Computed values

Ni2Sr2Sb2N (space group P-1, triclinic) was studied in r2SCAN+rVV10, where its density of states within about 0.4 eV of the Fermi level equals 0.548 states/eV per atom. Within HSE06 hybrid DFT, Ti3O4 (space group Fmmm, orthorhombic) is found to have a density of states within about 0.4 eV of the Fermi level of 0.228 states/eV per atom. Within HSE06 hybrid DFT, the N_i[0] defect in CuAg4 (space group C2/m, monoclinic) (30 atoms per supercell) is found to have a density of states within about 0.4 eV of the Fermi level of 0.215 states/eV per atom. The Ba_In[0] defect (4-fold site) in In3AuBa (space group I4mm, tetragonal) (25 atoms per supercell) was studied in HLE17, where its density of states within about 0.4 eV of the Fermi level equals 0.441 states/eV per atom.